First-principles data

Ir(111), with a quarter layer of O in fcc hollows (2×2), surface Ir atom (bonded to H and 9 Ir, and to C of the adsorbate; 1.1 Å below the adsorbate-free surface's top heavy atom) beside reacted Ta(NMe2)5 (split into C10H28N5Ta (on Ir and O) and 2 × H (on Ir)), coverage 0.98 per nm² | r²SCAN ΔSCF on r²SCAN+rVV10 geometries (remark: its lab check passed, but had no case like this; other products may be lower) | binding energy of the Ir 4f7/2 photoemission line (zero at the Fermi level, calibrated using one measured line) 60.25 eV | XPS chemical shift of Ir 4f7/2 from the substrate component -0.56 eV | initial-state Ir 4f7/2 chemical shift referenced to the substrate signal -0.69 eV | final-state term of ΔEB(Ir 4f7/2) relative to the substrate peak 0.13 eV